Simulation summary

HfWV2O8 [Cmmm], spins alternating (110) planes
functional: DFT (LDA)
remark: doubtful: it includes the strain energy of another functional's geometry
total energy referenced to the ferromagnetically initialised calculation: 3.56 meV per V atom

Al₄TeSe₂S [P3m1], under uniaxial strain of -1.6% in the [1-100] direction
functional: SevenNet-l3i5+D3(BJ) (machine-learned potential)
energy relative to the unstrained structure: 1.226 meV/atom
σ (uniaxial, tension positive): -0.950 GPa

AlB₇N₈ [Cmm2], under uniaxial strain of -1.5% in the [100] direction, other dimensions fixed
functional: HSE06@PBE
theoretical band gap: 5.38 eV

TiO₂ [I4₁/amd], lattice parameters set to HfO₂ values
functional: DFT (PBEsol)
theoretical Eg^dir: 1.989 eV
experiment: unstrained TiO2 (anatase, I41/amd): smallest direct gap = 3.5 eV

Cd2SSe [R3m], -1% biaxial strain in the (0001) plane
functional: Stillinger-Weber (force field)
lowest q = 0 optical phonon frequency ν_opt (minus sign if imaginary): 85.02 cm^-1

NiAg₃ [Pnnm], lattice parameters set to PdAg₃ values
functional: DFT (PBE)
⟨dNN⟩: 2.792 Å
⟨dNN⟩ (Ni site, 12-fold coordination): 2.878 Å

Hf₂ZrS₆ [C2/m], (001)-plane biaxial strain: -1.5%
functional: DFT (LDA)
theoretical Eg^dir: 0.813 eV

FeNi₅ [P-3m1], under uniaxial strain of +2.4% in the [0001] direction, other dimensions fixed
functional: DFT (PBE)
magnetic moment: 0.96 μB per atom

CoPd₂Ni₃ [Amm2], (001)-plane biaxial strain: -1.2%
functional: PET-OMat-S (machine-learned potential)
energy relative to the unstrained structure: 2.265 meV/atom
direction-averaged in-plane stress σip (positive for tension): -2.542 GPa

In₂AlGaO₆ [R3]
functional: GLLB-SC
hole effective mass (harmonic mean over directions): 1.967 m_e

Fe₃CoB₄ [Pm]
functional: DFT (PBE)
formation energy from the elements: -0.37 eV/atom

PdF2-type MgF₂
functional: AM05
theoretical band gap: 6.75 eV
experiment: MgF2 (P42/mnm): band gap = 12.2 eV

Mg₅Zn₂O₇ [R-3m], under uniaxial strain of -0.75% in the [11-20] direction
functional: DFT (PBEsol)
volume per atom: 9.4 Å³ per atom

BaSrHf₂O₆ [Cmmm]
functional: MACE-MPA-0 (machine-learned potential)
bulk modulus B0: 154 GPa

CoNiAl₂ [P2₁]
functional: PET-OMat-S (machine-learned potential)
volume per atom: 12.2 Å³ per atom

half-Heusler IrMnSb [F-43m], under uniaxial strain of -1.2% in the [001] direction
functional: MACE-MPA-0 (machine-learned potential)
energy relative to the unstrained structure: 0.925 meV/atom
σ (uniaxial, tension positive): -1.308 GPa

K2ZrMoO6 [P4/mmm], at 2 GPa
functional: DFT (PBEsol)
volume per atom: 13.0 Å³ per atom

Li₇TaO₆ [R3]
functional: LAK
theoretical Eg^dir: 5.409 eV

GeSi₂O₆ [C2], under uniaxial strain of -1.5% in the [001] direction
functional: DFT (PBE)
energy relative to the unstrained structure: 0.983 meV/atom
σ (uniaxial, tension positive): -1.292 GPa

InAlPAs [Pmm2]
functional: DFT (r2SCAN)
volume per atom: 24.2 Å³ per atom

MoRu [P4/mmm]
functional: DFT (PBE)
theoretical density: 11.04 g/cm³
⟨dNN⟩: 2.748 Å
unit cell dimension a: 2.775 Å
unit cell dimension c: 3.848 Å
⟨dNN⟩ (Mo site, 14-fold coordination): 2.913 Å

A15 V₃Si, (111)-plane biaxial strain: +1%
functional: DFT (LDA)
lowest q = 0 optical phonon frequency ν_opt (minus sign if imaginary): 143.1 cm^-1

TlIn2 [P6/mmm]
functional: DFT (PBEsol)
remark: doubtful
average DOS within approximately ±0.2 eV of the Fermi level: 0.509 states/eV per atom
average Fermi velocity: 9.836 10⁵ m/s

HfZr₂N₃ [Cmcm]
functional: LAK
theoretical band gap: 0.00 eV